Computed values

Compound  Case  Method  Remark  ¹¹⁵In nuclear quadrupole coupling constant (C_Q) [MHz]
amorphous In-Zn oxide (In:Zn = 2:1)  In atom (bonded to 6 O; 2.68 Å from the defect) at interstitial H (charge +1; as a hydroxyl; nearest metals In at 2.6 Å, In at 2.7 Å, In at 3.0 Å, In at 3.1 Å and In at 3.1 Å)  HSE06 on r²SCAN geometries  such values missed their lab check, which had only other elements; a learned potential made the glass; includes a lasting rearrangement of the glass; the sign means little, as η is near 1  264
In-Zn-O in the amorphous phase (In:Zn at. ratio 5:1)  In atom (bonded to 6 O at 2.12 to 2.26 Å), defect-free quenched configuration #7  HSE06 on r²SCAN geometries  such values missed their lab check, which had only other elements; a learned potential made the glass  -134